Calculated properties

Compound	Space group	Theory	Average nearest-neighbor distance around Na (CN = 6) [Å]	Average nearest-neighbor distance around Li (CN = 6) [Å]
NaLi2N3C3O3	Cm, #8	PBE	2.464	2.306